trigonal SiP [#164] was studied in r2SCAN+D3(BJ), where its energy difference ΔE with respect to the R3̄m phase equals 4.86 meV/atom.